DFT results

At the RPBE//r2SCAN+rVV10 level, the reaction Si3H8(g) → Si2H5* + SiH3* (dissociative adsorption) at neighbouring atoms of two dimers in one row (bare Si and bare Si) on Si(001)-(2×1):H surface, apart from the reacting sites (cell cross-section 2.36 nm² parallel to the surface) (remark: not checked against measurements) shows an E_ads before reaction (negative = bound) of 0.33 eV and an E_rxn (product vs. separated reactants) of -1.96 eV.